First-principles data

* In2ScAlN4 (I-42m, No. 121): vdW-DF-cx calculated smallest direct gap 1.589 eV
* WMoSTe3 (Pmc2_1, No. 26), +3% biaxial strain in the (001) plane: HSE06@PBE (remark: doubtful: the step to a band edge, which was taken from another method's bands, may not hold here) calculated band gap 0.8 eV
* Mg3FeAlO6 (R3m, No. 160): PBE+U volume 11 Å³ per atom
* SnSSe, two-dimensional crystal: DFT-PBEsol (remark: doubtful) electron affinity 5.8 eV
* WMo3O12, two-dimensional crystal, -1% biaxial strain in its plane: DFT (LDA) hole mass (harmonic mean over directions) 1.175 m_e
* Hf3TiC4 (Pmmm, No. 47), +2% biaxial strain in the (001) plane: DFT-PBEsol lattice constant a 3.274 Å, lattice constant b 4.632 Å, lattice constant c 6.351 Å, density 10.89 g/cm³, mean distance to the nearest neighbour 2.268 Å, shortest distance from C to its first shell of neighbours 2.244 Å
* ZnSiN2 (zinc silicon nitride) (P3m1, No. 156): DFT (LDA) volume 10 Å³ per atom
* W3MoSe4Te4 (Pm, No. 6): DFT (LDA) calculated band gap 0.0 eV
* TiPBr (P-6m2, No. 187), +0.75% biaxial strain in the (0001) plane: vdW-DF2 (remark: without LO-TO splitting) top optical phonon 396 cm⁻¹
* GeSi3O8 (Cmmm), -0.75% uniaxial strain along [010]: rigid-ion Morse (force field) energy relative to the unstrained cell 0.670 meV/atom, uniaxial stress, positive in tension -3.352 GPa
* SiSn (Pm-3m, No. 221): MACE-MPA-0 (machine-learned potential) energy of formation 0.5 eV per atom
* HfSiO4 (hafnium(IV) silicate) (R-3m, No. 166): DFT-r2SCAN energy of formation -2.7 eV per atom [experiment: HfSiO4 (hafnon (zircon structure), I41/amd): formation enthalpy = -2050.6 kJ/mol (298 K, drop solution calorimetry)]